According to DD-RSH-CAM, erbium replacing silicon in alpha-silicon nitride (6c Wyckoff site, 4 N neighbors, mean distance 1.74 Å) has an Er–N nearest-neighbour bond length for charge +2 of 2.17 angstrom, a displacement of Er from the lattice site in charge state +2 of 1.94 angstrom, an Er–N nearest-neighbour bond length for charge +1 of 2.17 angstrom, a displacement of Er from the lattice site in charge state +1 of 1.92 angstrom, an Er–N nearest-neighbour bond length for charge -1 of 2.10 angstrom and a displacement of Er from the lattice site in charge state -1 of 0.17 angstrom.